Q: What does HSE12s give for Ti3Pt [P63/mmc]?
A: The density of states within about 0.2 eV of the Fermi level is 0.602 states/eV per atom.

Q: What does r2SCAN+SOC give for CaZn2SnSi [I-4m2, no. 119]?
A: The density of states within about 0.2 eV of the Fermi level is 0.154 states/eV per atom.

Task: estimate the DFT (LDA) result for YbCo2 [Fd-3m, no. 227] (biaxially strained by +3% in the (001) plane) (remark: 4f moments left out).
Answer: density of states within about 0.2 eV of the Fermi level 1.380 states/eV per atom, spin polarisation near the Fermi level -59.35 % and largest spin moment on one atom 0.751 μB

Q: What does DFT-HSE06 give for VW2C2N [Amm2, no. 38]?
A: The density of states within about 0.2 eV of the Fermi level is 0.069 states/eV per atom.

Task: estimate the r2SCAN+SOC result for LaYCu2 [Fm-3m, no. 225].
Answer: density of states within about 0.2 eV of the Fermi level 0.675 states/eV per atom

Q: What does BEEF-vdW give for Pt4Cu [I4/mmm]?
A: The density of states within about 0.2 eV of the Fermi level is 1.643 states/eV per atom.

Q: What does HISS+SOC give for LaCuGa2Al [Imm2, no. 44] (with the lattice vectors of LaPtGa2Al)?
A: The density of states within about 0.2 eV of the Fermi level is 0.228 states/eV per atom.

Q: What does DFT (LDA) give for Ta2Zr2GeSi [P4mm, no. 99]?
A: The density of states within about 0.2 eV of the Fermi level is 0.670 states/eV per atom.

Q: What does DFT-PBEsol give for PtZn2In [I-4m2]?
A: The density of states within about 0.2 eV of the Fermi level is 0.167 states/eV per atom, the mean Fermi velocity is 11.33 10⁵ m/s, the Drude plasma energy (mean over directions) is 6.313 eV, the Drude plasma energy (in the basal plane) is 6.881 eV, the Drude plasma energy (along c) is 4.985 eV and the resistivity times mean free path, ρλ (mean over directions) is 15.20 10⁻¹⁶ Ω m².

Q: What does DFT-r2SCAN give for Ca2CuSi [Fm-3m, no. 225] (with the lattice vectors of Ca2AgSi)?
A: The density of states within about 0.2 eV of the Fermi level is 0.428 states/eV per atom, the mean Fermi velocity is 5.317 10⁵ m/s, the Drude plasma energy (mean over directions) is 4.159 eV and the resistivity times mean free path, ρλ (mean over directions) is 16.52 10⁻¹⁶ Ω m².

Task: estimate the DFT (LDA) result for zirconium monosilicide [Pm-3m, no. 221].
Answer: density of states within about 0.2 eV of the Fermi level 1.366 states/eV per atom, mean Fermi velocity 3.251 10⁵ m/s and energy relative to the Cmcm structure 601.9 meV/atom

Task: estimate the DFT-HSE06 result for ZnYSn2 [I4/mmm, no. 139].
Answer: density of states within about 0.2 eV of the Fermi level 0.332 states/eV per atom and mean Fermi velocity 9.696 10⁵ m/s

Task: estimate the r2SCAN+SOC result for RuZn2Ga [P63/mmc, no. 194].
Answer: density of states within about 0.2 eV of the Fermi level 0.425 states/eV per atom

Task: estimate the MS2 result for TiZnAl [P-6m2, no. 187].
Answer: density of states within about 0.2 eV of the Fermi level 0.426 states/eV per atom and mean Fermi velocity 3.712 10⁵ m/s

Task: estimate the DFT-HSE06 result for α-tin (+4.5% shear deformation between [110] and [001]).
Answer: density of states within about 0.2 eV of the Fermi level 0.026 states/eV per atom

Q: What does SCAN give for WMnRuAl [F-43m]?
A: The density of states within about 0.2 eV of the Fermi level is 0.161 states/eV per atom and the mean Fermi velocity is 3.285 10⁵ m/s.